Simulation summary

the relaxation of a second structure type (r2SCAN) run on half-Heusler NbRuSb finished: DFT-calculated bandgap E_g of the PbFCl-type polymorph = 0.00 eV